DFT results

gaseous TaI5⁺, doublet, rearranged, cation of: tantalum pentaiodide by ωB97X-D3(BJ) → Ta-I distance (min.) 2.523 Å
gaseous TaI5, name: tantalum pentaiodide by ωB97X-D3(BJ) → minimum Ta–I distance between central atom and ligand 2.607 Å, max. central atom-ligand distance d(Ta-I) 2.648 Å, smallest I–Ta–I bond angle 90 degrees, largest ∠I–Ta–I 180 degrees